First-principles data

[PET-OMat-S (machine-learned potential)] Ta5As2P3 [P-6m2], Al substitutional on As, 1 in every 6 substituted: substitutional energy = 1.9 eV
[hybrid DFT (HSE06)] K2MnHgCl6 [P-1], (110) surface, 14.4 Å film (remark: not the ground state): γ_surf = 0.0 J/m²
[DFT (PBEsol)] BaSb2Al2O7 [R32], Ga substitutional on Al, 1 in every 8 substituted: substitutional energy = 2.9 eV
[TM] ThAsS(100) surface [P4/nmm], 7.9 Å thick: ionization potential (IP) = 4.4 eV
[PET-OMat-S (machine-learned potential)] PtNi3Co2Si6 [Pm]: E_form = -0.5 eV per atom
[DFT (r2SCAN)] rock-salt LaS [Fm-3m]: DOS near E_F (about ±0.4 eV) = 0.545 states/eV per atom
[BEEF-vdW] BiTiSe2(11-20) surface [P-6m2], 7.0 Å thick: magnetization M = 0.0 μB per atom
[hybrid DFT (HSE06)] Cu2RhMg3(10-10) surface [P-3m1], 3.8 Å thick: calculated bandgap energy = 0.0 eV
[r²SCAN+D3(BJ)-ATM] VAlO3 [P21/m], (110) surface, 10.4 Å film (remark: not the ground state): CBM depth below vacuum = 4.0 eV
[DFT (PBEsol)] GaPu3(311) surface [Pm-3m], 5.4 Å thick (remark: not the ground state): magnetization M = 4.3 μB per atom
[hybrid DFT (HSE06)] MgAg2Zn [Fm-3m]: calculated bandgap energy = 0.0 eV
[MS1] Ni3Si4(010) surface [C2/m], 3.6 Å thick: DOS near E_F (about ±0.2 eV) = 0.382 states/eV per atom
[r²SCAN+rVV10] Ga7PAs2Sb4 [Imm2]: calculated max. energy gap near E_F = 0.515 eV, calculated E_gap (HOMO-LUMO) = 0.515 eV
[PBEsol+D3] wurtzite CdO(11-20) surface, 3.6 Å thick: ionization potential (IP) = 6.1 eV
[WC] SnGe7 [P-4m2], neutral Ge-site vacancy (site 4 of 4), 32-atom supercell, Sn-rich conditions (remark: doubtful: it includes the strain energy of another functional's geometry): defect formation enthalpy ΔH_f = 2.3 eV
[DFT (PBEsol)] BaIrRhB2 [I-4m2]: DOS near E_F (about ±0.4 eV) = 0.272 states/eV per atom